[DFT (r2SCAN)] InMo6Se4S4 (P1, No. 1): density ρ = 6.24 g/cm³, energy relative to competing phases = 15 meV/atom, E_coh = 4.57 eV atom⁻¹, density of states at the Fermi level = 0.50 per eV per atom
[PET-MAD] (100) Ta4GaB surface (P4/mcc, No. 124): adsorption energy of intact H2 from a machine-learned potential, with geometries optimized by the same potential = -0.49 eV